BEEF-vdW gives MgRuRhSi (110) (F-43m, #216) (t_film = 6.3 Å) (remark: doubtful: it includes the strain energy of another functional's geometry) an E_surf of 1.75 J m⁻².